Calculated properties

Re (space group P63/mmc), Co migration by the vacancy mechanism, on Re's site, paired with a vacancy of Re; optB86b-vdW on r2SCAN geometries (remark: not checked against measurements); energy barrier for migration parallel to [001]: 1.96 eV; upper bound on the barrier to 3D long-range migration, Em: 2.03 eV; peak energy of the highest impurity–vacancy exchange step, measured from the most strongly bound impurity–vacancy pair: 2.03 eV; binding energy of the solute–vacancy pair (positive values mean binding): 0.08 eV
TiSi2 (space group Fddd), Ti migration by the vacancy mechanism, self-diffusion, axes a < b < c; PBEsol on r2SCAN geometries (remark: not checked against measurements; an upper bound; activation energies built on it missed their lab check); energy barrier for migration parallel to [011]: 3.85 eV; upper bound on the barrier to 3D long-range migration, Em: 4.82 eV
diffusion of the Ir vacancy in bulk CsCl-type IrAl; DFT-PBEsol (remark: not checked against measurements); migration energy: 4.57 eV
ZrSi (space group Cmcm), Zr on Si's site paired with one Si vacancy; DFT-PBEsol (remark: the same calculation in r2SCAN missed its lab check on diffusion in compounds); migration energy along a: 4.08 eV; total activation enthalpy of diffusion along [100], ΔHf + ΔHm, at stoichiometry and 300 °C: 9.91 eV; migration barrier along c: 2.55 eV; Q∥c (formation plus migration), stoichiometric crystal at 300 °C: 8.38 eV; migration barrier along the c axis relative to the lowest metastable state on the path: 0.96 eV
W2C (space group P-31m), W migration by the vacancy mechanism, self-diffusion; HSE06 on r2SCAN geometries (remark: not checked against measurements; a hybrid on so coarse a k-mesh is unreliable in a metal; activation energies built on it missed their lab check); energy barrier for migration parallel to [001]: 2.82 eV
Al adatom on Al-terminated θ-CuAl2(110), surface atoms displaced to the lowest-energy structure found in the as-cut cell; DFT-PBEsol (remark: the same calculation in r2SCAN missed its lab check on pure metals' adatoms); Em∥, migration barrier in the [1-11] direction: 0.69 eV; Q∥ (E_f + Em) for diffusion parallel to [1-11], stoichiometric crystal at 300 °C: 1.06 eV; migration barrier across [1-11]: 0.53 eV; Q⊥ (E_f + Em) for diffusion perpendicular to [1-11], stoichiometric crystal at 300 °C: 0.90 eV
TaN (space group P-6m2), Si migration by the vacancy mechanism, on Ta's site, paired with a vacancy of Ta; HSE06 on r2SCAN geometries (remark: not checked against measurements; a structure wasn't relaxed in its final electronic state; a hybrid on so coarse a k-mesh is unreliable in a metal; activation energies built on it missed their lab check); in-plane migration barrier, (001) plane: 3.67 eV; peak energy of the highest impurity–vacancy exchange step, measured from the most strongly bound impurity–vacancy pair: 3.67 eV
4H-SiC, migration of the Ag interstitial, path: the lowest for long-range travel within one plane, charge +1; DFT-PBEsol (remark: not checked against measurements); migration barrier: 0.38 eV
Al vacancy on the Al/Cu-terminated (100) surface of C2/m CuAl, cut: ideal, termination: lowest energy, cell angle β: 125°; DFT-r2SCAN (remark: this method missed its lab check on pure metals' adatoms; its lowest form is Al vacancy plus Cu vacancy plus Cu adatom; this ideal face wouldn't be stable in equilibrium); Em∥, migration barrier in the [0-10] direction: 0.90 eV; Q∥ (E_f + Em) for diffusion parallel to [0-10], stoichiometric crystal at 300 °C: 1.73 eV; hopping barrier along [0-10] measured from the deepest metastable state on the hop path: 0.79 eV; saddle-point energy Esp for jumps parallel to [0-10], measured from the unreconstructed defect: 0.59 eV; migration barrier across [0-10]: 1.90 eV; Q⊥ (E_f + Em) for diffusion perpendicular to [0-10], stoichiometric crystal at 300 °C: 2.73 eV
TiC (space group Fm-3m), Zn diffusing by the vacancy mechanism, on the C sublattice, in a pair with one C vacancy; optB86b-vdW on r2SCAN geometries (remark: not checked against measurements; activation energies built on it missed their lab check); migration energy for three-dimensional diffusion: 2.86 eV; peak energy of the highest impurity–vacancy exchange step, measured from the most strongly bound impurity–vacancy pair: 1.71 eV
CoSi2 (space group Fm-3m), Sn migration by the vacancy mechanism, on Si's site, paired with a vacancy of Si; optB86b-vdW on r2SCAN geometries (remark: not checked against measurements; a structure wasn't relaxed in its final electronic state; activation energies built on it missed their lab check); migration energy for three-dimensional diffusion: 1.34 eV; peak energy of the highest impurity–vacancy exchange step, measured from the most strongly bound impurity–vacancy pair: 1.34 eV
VN (space group P-6m2), Al diffusing by the vacancy mechanism, substituting for V, as a complex with a vacant V site; DFT-r2SCAN (remark: not checked against measurements; a structure wasn't relaxed in its final electronic state; activation energies built on it missed their lab check); in-plane migration barrier, (001) plane: 2.54 eV; upper bound on the barrier to 3D long-range migration, Em: 3.11 eV; peak energy of the highest impurity–vacancy exchange step, measured from the most strongly bound impurity–vacancy pair: 1.19 eV
the Ru adatom on Al/Ru-terminated Os2Al3-type Ru2Al3(110), ideal cut; DFT-PBEsol (remark: the same calculation in r2SCAN missed its lab check on pure metals' adatoms; its lowest form is Ru on Al's site plus Al adatom; this ideal face wouldn't be stable in equilibrium; uses lower magnetic states in which it wasn't relaxed); Em∥, migration barrier in the [-110] direction: 1.44 eV; Q∥ (E_f + Em) for diffusion parallel to [-110], stoichiometric crystal at 300 °C: 2.81 eV; hopping barrier along [-110] measured from the deepest metastable state on the hop path: 0.50 eV; saddle-point energy Esp for jumps parallel to [-110], measured from the unreconstructed defect: 0.60 eV; migration barrier across [-110]: 1.68 eV; Q⊥ (E_f + Em) for diffusion perpendicular to [-110], stoichiometric crystal at 300 °C: 3.05 eV
YSi (space group Cmcm), Y vacancy (V(Y)); DFT-PBEsol (remark: the same calculation in r2SCAN missed its lab check on diffusion in compounds; a lower path may exist); migration energy along the b axis: 2.67 eV; activation energy for diffusion along b (formation + migration), stoichiometric crystal at 300 °C: 4.93 eV
Ti2CN (space group I41/amd), migration of the Al interstitial, atomically ordered alloy; RPBE on r2SCAN geometries (remark: not checked against measurements); energy barrier for migration parallel to [100]: 1.25 eV; migration energy for three-dimensional diffusion: 2.08 eV; highest saddle-point energy along the Al diffusion path relative to bulk Al: 8.34 eV
Zr adatom on Al-terminated D023 Al3Zr(112), most stable bulk-truncated termination; DFT-r2SCAN (remark: this method missed its lab check on pure metals' adatoms; may include the magnetism of the slab's underside; uses lower magnetic states in which it wasn't relaxed); Em∥, migration barrier in the [-110] direction: 0.82 eV; Q∥ (E_f + Em) for diffusion parallel to [-110], stoichiometric crystal at 300 °C: 2.52 eV
TaB2 (space group P6/mmm), migration of the Al interstitial; optB86b-vdW on r2SCAN geometries (remark: not checked against measurements); in-plane migration barrier, (001) plane: 3.17 eV; upper bound on the barrier to 3D long-range migration, Em: 4.12 eV; highest saddle-point energy along the Al diffusion path relative to bulk Al: 11.10 eV; relative energy of the true interstitial configuration, referenced to the most stable configuration with the atom on a host site: 2.87 eV; diffusion barrier between interstitial sites, excluding paths that rest on a host atom's site: 0.95 eV
Nb4N3 (space group I4/mmm), migration of the W interstitial; HSE06 on r2SCAN geometries (remark: not checked against measurements; a lower path may be missing; a hybrid on so coarse a k-mesh is unreliable in a metal); in-plane migration barrier, (001) plane: 2.64 eV
the Cu vacancy on fcc Cu(210), ideal cut; RPBE (remark: the same calculation in r2SCAN missed its lab check on pure metals' adatoms; this ideal face wouldn't be stable in equilibrium); Em∥, migration barrier in the [001] direction: 0.54 eV; migration barrier across [001]: 0.60 eV
diffusion of the Si vacancy along the coincidence interface of C54 TiSi2(001) with bcc Ta(110), matched at 6:15 surface cells, rotated by 10.7°, Ta strained by 1.6% and 0.2%, with a the shortest axis and c the longest; RPBE (remark: the same calculation in r2SCAN missed its lab check; an idealized interface); barrier height for diffusive migration along [110]: 1.65 eV; migration barrier in the plane, perpendicular to [110]: 1.65 eV; lowest-direction migration energy relative to bulk: 1.24 eV; migration barrier in the easiest direction minus the bulk's, plus the segregation energy: -0.57 eV
diffusion of the W vacancy along the (211) twin boundary in C11b WSi2; RPBE (remark: not checked against measurements; may depend on the cell's width); barrier height for diffusive migration along [1-20]: 3.48 eV; barrier height for diffusive migration along [21-5]: 3.48 eV; lowest-direction migration energy relative to bulk: -2.26 eV; migration barrier in the easiest direction minus the bulk's, plus the segregation energy: -2.67 eV
Zr adatom on C49 ZrSi2(001) (Si/Zr-terminated), ideal bulk termination; DFT-PBEsol (remark: the same calculation in r2SCAN missed its lab check on pure metals' adatoms; its lowest form is Zr on Si's site plus Si adatom; a lower path may exist; uses lower magnetic states in which it wasn't relaxed; this ideal face wouldn't be stable in equilibrium); Em∥, migration barrier in the [100] direction: 1.14 eV; Q∥ (E_f + Em) for diffusion parallel to [100], stoichiometric crystal at 300 °C: 3.19 eV; hopping barrier along [100] measured from the deepest metastable state on the hop path: 1.10 eV; saddle-point energy Esp for jumps parallel to [100], measured from the unreconstructed defect: 1.14 eV; migration barrier across [100]: 3.27 eV; Q⊥ (E_f + Em) for diffusion perpendicular to [100], stoichiometric crystal at 300 °C: 5.33 eV
diamond-cubic Ge, migration of the Ta interstitial, path: the lowest for long-range travel, charge +2; DFT-r2SCAN; migration barrier: 1.31 eV
Mo (space group Im-3m), Mg–vacancy pair moving on the Mo sublattice, path: the lowest for long-range travel; RPBE; migration barrier: 1.28 eV
Al5W (space group P6322), aluminum–tungsten divacancy; RPBE (remark: the same calculation in r2SCAN missed its lab check on diffusion in compounds; a lower path may exist; uses lower magnetic states in which it wasn't relaxed); in-plane migration energy Em (⊥ c): 3.54 eV; Q⊥c (formation plus migration), stoichiometric crystal at 300 °C: 6.32 eV; migration energy in the basal plane, referenced to the lowest-energy metastable state on the migration path: 3.20 eV
the Si adatom on Hf/Si-terminated C49 HfSi2(001), ideal cut; DFT-PBEsol (remark: the same calculation in r2SCAN missed its lab check on pure metals' adatoms; a lower path may exist; this ideal face wouldn't be stable in equilibrium); migration barrier across [100]: 1.73 eV; migration barrier across [100] relative to the lowest metastable state on the path: 1.38 eV
Al3Sc (space group Pm-3m), W diffusing by the vacancy mechanism, on the Al sublattice, in a pair with one Al vacancy; DFT-r2SCAN (remark: not checked against measurements; activation energies built on it missed their lab check); migration energy for three-dimensional diffusion: 2.33 eV; peak energy of the highest impurity–vacancy exchange step, measured from the most strongly bound impurity–vacancy pair: 2.33 eV
Mo2N (space group I41/amd), Co migration by the vacancy mechanism, on Mo's site, paired with a vacancy of Mo; HSE06 on r2SCAN geometries (remark: not checked against measurements; the host's order may not be its lowest; the perfect host can distort, which makes this less sure; a lower path may be missing; a hybrid on so coarse a k-mesh is unreliable in a metal; activation energies built on it missed their lab check); migration energy for three-dimensional diffusion: 2.98 eV
RuAl (space group Pm-3m), Zn diffusing by the vacancy mechanism, on the Al sublattice, in a pair with one Al vacancy; optB86b-vdW on r2SCAN geometries (remark: not checked against measurements; a structure wasn't relaxed in its final electronic state; an upper bound; activation energies built on it missed their lab check); migration energy for three-dimensional diffusion: 3.11 eV; peak energy of the highest impurity–vacancy exchange step, measured from the most strongly bound impurity–vacancy pair: 3.08 eV
rock-salt TiN (space group Fm-3m), P migration by the vacancy mechanism, path: the lowest for long-range travel, on N's site, paired with a vacancy of N; DFT-r2SCAN (remark: not checked against measurements); migration barrier: 3.61 eV
fcc Ir (space group Fm-3m), Mn–vacancy pair moving on the Ir sublattice, path: the lowest for long-range travel; DFT-PBEsol; migration barrier: 2.46 eV
Zr2Si (space group I4/mcm), zirconium–silicon divacancy; DFT-r2SCAN (remark: this method missed its lab check on diffusion in compounds; its lowest form is 2 × Si vacancy plus Si on Zr's site; a lower path may exist; uses lower magnetic states in which it wasn't relaxed); in-plane migration energy Em (⊥ c): 1.63 eV; Q⊥c (formation plus migration), stoichiometric crystal at 300 °C: 7.37 eV; migration energy in the basal plane, referenced to the lowest-energy metastable state on the migration path: 1.58 eV